Calculated properties

* Sc₄O [Cmce], (110) surface, 5.6 Å film: r²SCAN near-Fermi-level density of states (DOS, window half-width ≈ 0.2 eV) 1.573 states/eV per atom